Computed values

crystal & space group & system & theory & average DOS within approximately ±0.4 eV of the Fermi level [states/eV per atom] \\
\hline
Sr$_{2}$CuGa & R3m & substitutional Zr impurity at the Sr site (site 1 of 2), 1 in 14 & DFT-r2SCAN & 0.757 \\
rock-salt ScN & - & neutral Sc-site vacancy, 32-atom cell & LDA (VWN) & 0.263 \\
ScRh$_{3}$B$_{4}$ & P6$_{3}$/m & substitutional Mg impurity at the Sc site, 1 in 4 & r2SCAN+SOC & 0.202 \\
TaW5Mo2 & Pbam & neutral W vacancy (site 1 of 3), 32-atom cell & optB88-vdW & 0.573 \\
WAl$_{5}$ & P6$_{3}$22 & substitutional Pt impurity at the Al site (site 3 of 3), 1 in 30 & SCAN+rVV10 & 0.229 \\
Rh$_{3}$Bi$_{2}$S$_{2}$ & R$\bar{3}$m & - & r2SCAN-L & 0.529 \\
La$_{2}$Rh$_{3}$Co$_{2}$B$_{4}$ & Fmmm & neutral Rh-on-La antisite defect, 33-atom cell & DFT-HSE06 & 0.209 \\
CaNb$_{3}$O$_{6}$ & Immm & substitutional Se impurity at the O site (site 3 of 3), 1 in 24 & DFT-PBEsol & 0.338 \\